DFT results

TiO₂ in the rutile structure with Ba on 1 of the Ti sites and 1 O site left vacant in 8 formula units, lowest-energy configuration in the search, zero-stress geometry, symmetry Cm, a ≤ b along the parent rutile axes; PBEsol (remark: the same calculation in PBEsol on the r2SCAN+rVV10 structure missed its lab check; the rutile cell is partly reconstructed); clamped-ion permittivity ε_∞,a: 5.22; ε_∞ along b: 5.22; electronic (ion-clamped) permittivity along c: 5.72
an isolated pair of neutral Al and Cd atoms, lowest electronic state found, spin-unrestricted; scalar-relativistic r²SCAN; number of spin-up minus spin-down electrons with the atoms 1.1 Å apart: 3; number of spin-up minus spin-down electrons with the atoms 1.2 Å apart: 3; number of spin-up minus spin-down electrons with the atoms 1.3 Å apart: 3; number of spin-up minus spin-down electrons with the atoms 1.4 Å apart: 3; number of spin-up minus spin-down electrons with the atoms 1.5 Å apart: 3; number of spin-up minus spin-down electrons with the atoms 1.6 Å apart: 1
bare W(110) slab, tetrakis(dimethylamido)hafnium adsorbed on a full inhibitor layer of iodoethane (bound by EtI → C2H4* + I* + ½ H2; 2.7 per nm²), 10 Pa gas pressure, 1.48 nm² cell; transition-state theory on rev-vdW-DF2//r²SCAN+rVV10 (remark: not checked against measurements; with estimated vibrations); log10 θ_mol,eq (fractional, non-reactive) at 250 °C: -9.6
gaseous SiFCl2Br, name: bromodichlorofluorosilane; CCSD(T)//ωB97X-D3(BJ); ionization energy without geometry relaxation: 11.57 eV; AIE: 11.14 eV
otherwise clean (101̄0)-oriented Al₀.₂₅Ga₀.₇₅N surface, reaction NH3(g) + CH3* → NH2* + CH4(g) (exchange with a surface group; the molecule's H atom bonds to the surface group's C atom, and the rest of the molecule stays on the surface) at a surface Ga atom, H on an adjacent N, 1.29 nm² surface cell; ωB97M-V//r²SCAN+rVV10 (remark: not checked against measurements; a higher saddle may lie on the way; one random arrangement of the alloy; the barrier may be largely the molecule's release from another site; the saddle covers only a later part of the step); E_a from the adsorbed state: 1.66 eV; transition state energy with respect to the isolated reactants: 0.00 eV; energy barrier of the reverse surface reaction, from adsorbed products: 0.74 eV
an isolated pair of neutral W and Pt atoms, lowest electronic state found, head-on collision, by centre-of-mass energy; scalar-relativistic Hartree-Fock (remark: not checked against measurements); r_min(E = 300 eV): 1.000 Å; r_min(E = 1000 eV): 0.769 Å; r_min(E = 3000 eV): 0.584 Å
β-Si3N4(0001) with 6.0 NH2 and 6.0 NH per nm², surface N atom (bonded to H and Si, and to Si of the adsorbate; accepting an H bond from N, donating an H bond to N; 0.1 Å above the adsorbate-free surface's top heavy atom) beside the adsorbed product of the step N-H* + SiMe2(NMe2)2 → N-SiMe(NMe2)2* + CH4, coverage 0.67 per nm²; r²SCAN ΔSCF on r²SCAN+rVV10 geometries (remark: its lab check passed, but had no case like this; the product may have lower forms); BE(N 1s) relative to E_vac of the surface prior to adsorption (single-line experimental calibration): 401.25 eV; ΔE_B(N 1s) relative to the substrate line: 0.83 eV; initial-state contribution to the substrate-referenced nitrogen 1s binding-energy shift: 0.45 eV; final-state contribution to the N 1s core-level shift relative to the substrate peak: 0.38 eV
amorphous Ga-Zn-O with Ga:Zn = 5:1, Zn atom (neighbours O at 1.94, 1.94, 2.07 and 2.20 Å; nearest metal Ga at 3.12 Å; 2.19 Å from the defect) at an O vacancy (charge +1; the missing O was bonded to 3 Ga and 1 Zn; nearest metals Ga at 1.6 Å, Zn at 2.2 Å, Ga at 2.5 Å, Ga at 2.5 Å and Ga at 3.2 Å); HSE06 on r²SCAN geometries (remark: not checked against measurements; a learned potential made the glass; the isotropic part lacks core polarization; this form is never the stable one in HSE06); contact hyperfine coupling to the Zn-67 nucleus: 8.5 MHz; principal ⁶⁷Zn HFCC (smallest in magnitude): 6.7 MHz; principal ⁶⁷Zn hyperfine coupling constant of intermediate magnitude: 7.7 MHz; principal value of A(⁶⁷Zn) with the largest magnitude: 11.2 MHz
Sn(NMe2)4 adsorbed on hydroxylated bixbyite Y2O3(111), with 3.1 bridging OH per nm², coverage 0.52 per nm², intact; r²SCAN+rVV10; surface deformation energy: 0.64 eV; adsorbate deformation energy: 1.45 eV; interaction energy between the deformed adsorbate and the deformed surface: -4.36 eV; non-local dispersion part of the adsorption energy: -0.91 eV
surface-hydroxylated m-HfO₂(1̄11) (2.3 OH_t and 2.3 OH_br per nm²), O atom (in C2F3O2; bonded to C, and to Hf of the surface; one of 2 alike) of reacted CF3COOH (split into C2F3O2 (on Hf) and H (on O)), adsorbed at an areal density of 0.76/nm²; r²SCAN on r²SCAN+rVV10 geometries (remark: other products may be lower); net Bader charge of the oxygen atom in the ground state: -1.24 e; Bader charge of O with the core hole (hole charge included): -0.72 e; screening electrons gained by the adsorbate with the core hole (Bader count, which overstates charge transfer): 0.19
surface reaction SiHCl₃* → SiCl₃* + H* on the Ni-terminated δ-Ni₂Si(100) surface (axes b < a < c); harmonic transition-state theory on r²SCAN+rVV10//rev-vdW-DF2 (remark: the same calculation in rev-vdW-DF2 missed its lab check on barriers; it probably has a faster way to split); log10 of the forward rate coefficient in s⁻¹ at 200 °C: 12.7; log10 of the forward rate coefficient in s⁻¹ at 300 °C: 12.8; log10 of the forward rate coefficient in s⁻¹ at 400 °C: 12.9; log10(k_rev/s⁻¹) at 300 °C, per site at unit coverages: 10.5; reactive sticking coefficient at 300 °C (log10): 0.0
H_i near the a-HfO₂/a-InGa₃Zn₂O₈ interface, on the a-InGa₃Zn₂O₈ side, 0.9 Å from interface 2, bonds: 1 O at charge +1, 1 Hf and 2 Zn at charge -1; r²SCAN (remark: one site in one model; one charge is only metastable; the glass itself may hold the carrier; the same calculation in HSE06 missed its lab check); (+1/-1) charge transition level above the a-InGa₃Zn₂O₈ VBM: 2.59 eV
otherwise H-covered Si(001)-2×1, with one Sn atom just under the site, reaction Si2H6(g) → SiH3* + SiH3* (dissociative adsorption) at the two atoms of one dimer (bare Si and bare Si), 2.36 nm² cell; RPBE//r²SCAN+rVV10 (remark: not checked against measurements); pre-reaction adsorption energy, negative when bound: 0.13 eV; reaction energy with the separated reactants as the zero of energy, to the product: -1.80 eV
gas-phase ion-pair formation e⁻ + Si(OH)2(OMe) → Si(OH)2⁺ + OCH3⁻ + e⁻; r²SCAN-D4//ωB97X-D3(BJ) (remark: not checked against measurements); thermochemical threshold at 0 K: 10.33 eV
polar orthorhombic (Pca21) ZrO2 with Ce on 12.5% of the cation sites, with the dopants clustered on neighbouring sites, stress-free, Zr28Ce4O64 cell, uniform polarization reversal through the tetragonal structure; r²SCAN+rVV10; average anion displacement during polarization switching, measured against the cations: 0.524 Å; effective anion charge averaged over the switching path: -1.95 e
scandium trialuminide (Al₃Sc) [Pm3̄m, No. 221], Fᵢ migration; r²SCAN + harmonic transition-state theory (remark: not checked against measurements); log10 of the diffusion coefficient in m²/s at 100 °C: -14.5; log10 of the diffusion coefficient in m²/s at 400 °C: -11.0; log10 of the diffusion coefficient in m²/s at 800 °C: -9.4; Arrhenius activation energy E_a of diffusion at 400 °C: 0.58 eV; log10 D_0 (D_0 in m²/s, T = 400 °C): -6.7